Compound, Space group, Case, Theory, Remark, Computed E_gap [eV], expt.
LiAgPb2S3, Cm, -, HSE12s+SOC, -, 1.04, -
Nb2PtSe6, No. 12, -, r²SCAN+D3(BJ), -, 0.00, -
Ga2BAs3, No. 36, -, r²SCAN, -, 0.60, -
AsS2, P-3m1, -, MS0, -, 0.00, -
PbBeMgGeAs4, No. 5, -, GW (G₀W₀@r²SCAN), doubtful, 0.50, -
SnPt6Co, No. 123, -1% equibiaxial strain in (001), N12, -, 0.00, -
CuMoHf6, No. 47, cell parameters taken from Ti6MoCu, HSE, -, 0.00, -
CoNbGe, No. 62, "uniaxial [001] strain of +2.25%, laterally clamped", vdW-DF2, -, 0.00, -
LiTlTiF6, P312, +3% biaxial strain in the (0001) plane, DFT-LDA, -, 3.67, -
Zn2In2O5, No. 164, -, RS-DDH, -, 2.61, Zn2In2O5 (phase not stated): band gap 2.8 eV (n-type conducting)
In5BiS2Te7, No. 8, -, HSE06+D3(BJ), -, 0.54, -
NbAlF8, No. 38, -, GW (G₀W₀@HSE06), -, 9.99, -